DFT results

With harmonic transition-state theory on rev-vdW-DF2, we obtain for the HfSi(210) surface reaction SiClI* → SiCl* + I* (Si-terminated slab, cell edges b < c < a) (remark: this method missed its lab check on barriers) a log10 of the forward rate coefficient in s⁻¹ at 200 °C of 11.3, a log10 of the forward rate coefficient in s⁻¹ at 300 °C of 11.5, a log10 of the forward rate coefficient in s⁻¹ at 400 °C of 11.6 and a lg(k_rev/s⁻¹) at 300 °C, site-normalised, unit coverages of 10.6.
With r²SCAN+rVV10, we obtain for the band of the Si-O stretch of OH bonded to Si (the 3rd highest in wavenumber of 3 such; one mode per cell) at the reacting site after the step (O)2Hf(NEtMe)2* + H2O → (O)2Hf(NEtMe)(OH)* + HNEtMe (earlier: Hf(NEtMe)4 binds at O-H and loses NEtMe as HNEtMe, then the grafted group loses NEtMe as HNEtMe to another O-H) on a-SiO2 surface at a coverage of 4.1 OH/nm² (1.5 nm² supercell) (remark: not checked against measurements; one small patch, and a learned potential made the glass; the product may have lower forms) an IR intensity per cell with the field normal to the surface of 13 km/mol.
With DD-PBE0 on HSE06 geometries, we obtain for Lu on Hf's site in monoclinic HfO2 [P21/c] (charge 0, spin 1/2, about C1 symmetry, nucleus: O with 2 Hf at 2.11 to 2.21 Å and 1 Lu at 2.25 Å, with the most spin) (remark: a lower, rearranged state exists) an isotropic hyperfine parameter a for ¹⁷O of -40.8 MHz, a ¹⁷O anisotropic HFCC A_aniso (A∥ = A_iso + 2A_aniso) of -117 MHz, an electric quadrupole interaction constant eQV_zz/h of O-17 of -13.9 MHz and a spin-up minus spin-down electron count in the atom's Voronoi cell of 0.779 electrons.
Calculations on a C atom (in a molecule with no bond to the surface; bonded to 3 H and N; one of 4 alike) of intact adsorbed SiMe2(NMe2)2 on Ru(0001)-(1×1)-H with H in all fcc hollows (surface concentration Γ = 0.99 nm⁻²) with r²SCAN+rVV10 (remark: at best metastable, as a reacted form is lower) yield a min. C-H bond distance of 1.09 Å, a longest C–H bond of 1.10 Å, a C–N bond length of 1.46 Å and a perpendicular height above the outermost heavy atom of the adsorbate-free substrate of 3.6 Å.
With r²SCAN on HSE06 geometries, we obtain for Mo on Si's site in 4H-SiC [P63mc] (4H polytype, charge 0, spin 1, on the quasi-cubic site of Si, about C3v symmetry, nucleus: Mo with 4 C at 2.02 to 2.07 Å, part of the defect and with the most spin) a spin-up minus spin-down electron count in the atom's Voronoi cell of 1.516 electrons.
With r²SCAN+rVV10, we obtain for the band of the Al-N stretch of NH2 bonded to Al (mixed with the motion of the slab's own bonds; the higher in wavenumber of 2 such; one mode per cell) on (0001) surface of AlN with three quarters of the outermost aluminum atoms bonded to NH2 and the remainder to NH3 (1.0 nm² supercell) (remark: the slab has an unscreened polarization field; less sure, as it couples to atoms that were held) a relative weight of the specified vibration in the band of 64 %.
With r²SCAN on r²SCAN+rVV10 geometries, we obtain for a surface F atom (bonded to Si, and to Al of the adsorbate; level with the adsorbate-free surface's top heavy atom) beside intact adsorbed AlMe2Cl on β-phase Si3N4(0001) with F and NH densities of 6.0 and 6.0 per nm² (surface concentration Γ = 0.67 nm⁻²) a ground-state Bader charge of F of -0.91 e and a Bader charge on F in the core-hole state, including the charge of the hole of -0.11 e.
Calculations on an Ir interstitial in Ti3SiC2 [P63/mmc, no. 194] with DFT-r2SCAN yield a net Bader charge of iridium of -2.20 e, a magnetic moment on the Ir atom of 0 μ_B, a V_rel of 13.4 Å³, a shortest Ir-Si interatomic distance of 2.30 Å and a shortest Ir-Ti interatomic distance of 2.54 Å.
With DFT-r2SCAN, we obtain for O diffusion along the Σ5 (001) twist grain boundary in bcc W (remark: this method missed its lab check) an O interstitial migration barrier along [310] of 1.02 eV and an O interstitial migration barrier along [-130] of 1.02 eV.
Calculations on the gas-phase dissociation ScEt2(OH)⁺ → ScEt(OH)⁺ + C2H5 with ωB97M-V//ωB97X-D3(BJ) (remark: not checked against measurements) yield a dissociation energy D_0 of 1.09 eV.
With PBEsol on r²SCAN+rVV10 geometries, we obtain for a freestanding ZrO2 membrane with (001) faces and 6 cation layers, derived from the monoclinic P21/c polymorph (unpassivated slab, 2×1 in-plane supercell, 1 La in place of Zr and 1 H interstitial per 54 Å², dopants in the second cation plane) (remark: not checked against measurements) a dissolution energy of hexagonal La2O3 together with H2O (displaced host cations form monoclinic ZrO2) of -0.712 eV per La and a doping-induced change in the vacuum level difference (dopant-side surface minus opposite surface) of -0.29 eV.
With r²SCAN+rVV10//rev-vdW-DF2, we obtain for AlCl₃ on Al/Ni-terminated NiAl(110) with 8.5 preadsorbed CO per nm² (0.94 nm² cell) (remark: a rough estimate, and no saddle; the path's top lies elsewhere) a molecular penetration barrier of the covering layer, gas-phase reference of 0.27 eV.